Calculations on Cl2 I4 K2 Zr1 (space group C2/m) with PET-OMat-S+D3(BJ) (machine-learned potential) (remark: without LO-TO splitting) yield a highest phonon wavenumber at q = 0 (without LO–TO splitting) of 311 cm^-1.